Formula & Theory & Magnitude of ε$_{barrier}$ [%] \\
\hline
layer of In$_4$P$_3$As on +0.5%-strained In$_4$As$_3$Sb, starting with the cation plane & DFT-PBEsol & 4.99 \\
MgZn3Se4 on Ga3InAs4 at +0.32% strain, cation first & DFT-PBEsol & 1.33 \\
layer of Ga$_2$In$_2$PAs$_3$ on −1%-strained Ga$_2$AsSb, starting with the anion plane & DFT-PBEsol & 0.129 \\
layer of AlInAs$_2$ on +0%-strained InAs, starting with the cation plane & DFT-PBEsol & 3.50 \\
layer of InAs on +0%-strained In$_2$PAs, starting with the cation plane & DFT-PBEsol & 1.72 \\
MgCdSe2 on In2PAs at +1.5% strain, cation first & DFT-PBEsol & 1.04 \\
In4P3As on GaInAs2 at +0% strain, cation first & DFT-PBEsol & 0.957 \\
layer of AlIn$_3$As$_4$ on −0.5%-strained GaAs, starting with the cation plane & DFT-PBEsol & 5.89 \\
GaIn3AsSb3 on InAs at +0.9% strain, cation first & DFT-PBEsol & 2.64 \\
layer of InAs on +0.25%-strained Ga$_2$In$_2$PAs$_3$, starting with the cation plane & DFT-PBEsol & 4.15 \\
layer of In$_4$AsSb$_3$ on +0.6%-strained AlGa$_3$Sb$_4$, starting with the anion plane & DFT-PBEsol & 3.91 \\
layer of AlInAs$_2$ on +0.25%-strained GaInAsSb, starting with the cation plane & DFT-PBEsol & 3.89 \\